Computed values

rev-vdW-DF2 predicts that O absorbed interstitially just beneath the NiSi(010) surface with Ni/Si termination (b < a < c setting, least strongly bound O of an adlayer of 5.2 nm⁻² (3/cell), others kept on the surface, lowest-energy site at 2.15 to 4.3 Å depth) (remark: metastable, as a structure with a displaced host atom lies lower) has an O height above the topmost atoms of the clean surface of -3.07 Å, a distance from the oxygen atom to its nearest silicon neighbor of 1.71 Å, a distance from the oxygen atom to its nearest nickel neighbor of 2.02 Å, a r(O···O) to the closest other O in the layer of 5.28 Å and an atoms-in-molecules (AIM) charge of oxygen of -1.50 e.